Computed values

Calculations on a (010) slab of Ta<sub>5</sub>W in Cmmm (d<sub>slab</sub> = 13.8 Å) with HSE yield a theoretical band gap of 0.00 eV. With HISS, we obtain for the (10-10) surface of Sc3RhAl3Sn2 in P-62m (12.0 Å film) a theoretical band gap of 0.00 eV. Calculations on TiCu<sub>3</sub>Ag<sub>5</sub> in Imm2 with GGA-PBEsol yield a theoretical band gap of 0.00 eV. With WC, we obtain for LaPd<sub>2</sub>Ga in R-3m a theoretical band gap of 0.00 eV. Calculations on Au4Ag2Li2Cd in C2/m with HSE yield a theoretical band gap of 0.00 eV. With r²SCAN, we obtain for a (010) slab of KCNS in Pbcm (d<sub>slab</sub> = 6.6 Å) a theoretical band gap of 4.87 eV. With LDA, we obtain for a (100)-oriented film of Rb<sub>2</sub>NiSb<sub>2</sub> (approximately 7 Å thick, indexed in the unit cell of the ordered structure) a theoretical band gap of 0.40 eV. Calculations on a (110) slab of PdHg in P2<sub>1</sub>3 (d<sub>slab</sub> = 11.0 Å) with HSE yield a theoretical band gap of 0.00 eV. With HSE, we obtain for Ba<sub>2</sub>Ca<sub>2</sub>Ag<sub>4</sub>Te<sub>3</sub>SF<sub>4</sub> in I4mm a theoretical band gap of 1.99 eV. Calculations on a (101)-oriented film of Fe<sub>2</sub>Co<sub>2</sub>Pd (slab thickness of about 11 Å, indexed in the ordered cell, Co atoms nearest the surface replaced with Pt) with r²SCAN yield a theoretical band gap of 0.00 eV. Calculations on In2SeS4 in C2/m with HSE06+D3(BJ) yield a theoretical band gap of 1.80 eV. Calculations on a (110) slab of Ti<sub>4</sub>WCo<sub>3</sub> in P4/mmm (d<sub>slab</sub> = 8.5 Å) with BEEF-vdW yield a theoretical band gap of 0.00 eV. Calculations on a (010) slab of Zr<sub>5</sub>TiZn<sub>6</sub> in Cmmm (d<sub>slab</sub> = 13.8 Å) with r²SCAN+rVV10 yield a theoretical band gap of 0.00 eV. Calculations on the (101) surface of BaSc4Al5 in P4/mmm (13.6 Å film) with BEEF-vdW yield a theoretical band gap of 0.00 eV. With GGA-PBEsol, we obtain for a (100) slab of tetragonal Heusler MnRh<sub>2</sub>Sb (d<sub>slab</sub> = 8.2 Å) a theoretical band gap of 0.00 eV. With r²SCAN+SOC, we obtain for a (110) slab of LiMoOsAl in F-43m (d<sub>slab</sub> = 10.6 Å) a theoretical band gap of 0.00 eV. With HSE, we obtain for the (110) surface of Ga2GeTe in I-42d (16.8 Å film) a theoretical band gap of 1.12 eV. Calculations on a (100) slab of ordered PdSe<sub>0.5</sub>S<sub>1.5</sub> in P2<sub>1</sub> (d<sub>slab</sub> = 17.3 Å) with HSE yield a theoretical band gap of 1.48 eV. Calculations on Cr<sub>5</sub>Mn in C2/m with HSE yield a theoretical band gap of 0.00 eV. With HSE, we obtain for NaSr<sub>2</sub>Pb<sub>2</sub>B<sub>3</sub>N<sub>6</sub> in Fmmm a theoretical band gap of 1.43 eV. With HSEsol, we obtain for Na<sub>3</sub>HClF in C2/m a theoretical band gap of 4.63 eV. Calculations on a (110) slab of W<sub>2</sub>MoCo<sub>3</sub> in Pmm2 (d<sub>slab</sub> = 6.4 Å) with AM05 yield a theoretical band gap of 0.00 eV. Calculations on chalcopyrite BeSiAs<sub>2</sub> with GAM yield a theoretical band gap of 1.31 eV. With PBEsol+DMFT, we obtain for TaMnPt6 in P4/mmm a theoretical band gap of 0.00 eV. With HSE, we obtain for a (010) slab of AlNbO<sub>4</sub> in C2/c (d<sub>slab</sub> = 10.1 Å) a theoretical band gap of 4.48 eV. With HSE, we obtain for Mg<sub>3</sub>Y<sub>3</sub>IrZn<sub>2</sub> in P-62m a theoretical band gap of 0.00 eV. Calculations on a (100) slab of NaLiSeO<sub>4</sub> in I-4 (d<sub>slab</sub> = 13.2 Å) with r²SCAN+D3(BJ) yield a theoretical band gap of 4.60 eV. Experiment gives ZnGa2Se4 (phase not stated) a band gap of 2.2 eV (298 K, approximate). Calculations on ZnGa<sub>2</sub>Se<sub>4</sub> in Fd-3m with evGW0@PBEsol yield a theoretical band gap of 1.25 eV. Calculations on CdHg6SeTeS5 in Cm with HSE yield a theoretical band gap of 0.00 eV. Calculations on a freestanding sheet of Bi<sub>2</sub>SSeI<sub>2</sub> in Pm (3-layer) with HSEsol yield a theoretical band gap of 1.85 eV. With HSE06+D3(BJ), we obtain for a sheet of InAlTe3 in R3m (2 layers) a theoretical band gap of 0.00 eV. Experiment gives TiS2 (1T, P-3m1) a band gap of 0.17 eV. With HSE06+D3, we obtain for TiS<sub>2</sub> in P6<sub>3</sub>mc a theoretical band gap of 0.67 eV.